Calculated properties

mTASK gives a (101)-oriented TlAlPo2 surface [I4/mcm] (5.4 Å film) a calculated minimum vertical band gap of 2.306 eV.
HSE06 hybrid DFT predicts that a (010)-oriented BaCaSn surface [Pnma] (7.9 Å film) has a calculated minimum vertical band gap of 0.364 eV.